Ge2BiSb3Te8 (Cm), uniaxial strain ε = -2.4% along [100] by MACE-MPA-0 (machine-learned potential) => elastic strain energy 2.130 meV atom⁻¹, tension-positive uniaxial stress -0.839 GPa